formula, symmetry, case, theory, result
In4Au3SnBi, P3m1, "Zn substituting for In (site 4 of 4), 1 in 16", hybrid DFT (HSE06), DOS near E_F (about ±0.4 eV) 0.318 states/eV per atom
tetragonal Hf5SnSb2, I4/mcm, "(101) slab, slab thickness = 5.0 Å", DFT (PBEsol), calculated band-gap energy 0.00 eV